Within DFT (r2SCAN), Au2MnF6 in P42/mnm, #136 is found to have a largest spin moment on one atom of 3.970 μB.
LiFeZr2O6 in Pmm2, #25 (at 8 GPa) was studied in DFT (r2SCAN), where its lattice constant a equals 3.439 Å, its lattice constant b equals 8.697 Å, its lattice constant c equals 3.970 Å, its density equals 4.771 g/cm³, its mean distance to the nearest neighbour equals 1.985 Å and its mean distance from the Zr site to its 6 nearest neighbours equals 2.146 Å.